At the DD-RSH-CAM level, Ge<sub>Cd</sub> in wurtzite CdS shows a distance between Ge and its nearest neighbor S in the +2 charge state of 2.24 angstrom and an off-center distance of the Ge dopant, charge state +2 of 0.01 angstrom.
According to DD-RSH-CAM, Ge<sub>Mo</sub> in 3R-MoS<sub>2</sub> [#160] has a distance between Ge and its nearest neighbor S in the 0 charge state of 2.40 angstrom and an off-center distance of the Ge dopant, charge state 0 of 0.01 angstrom.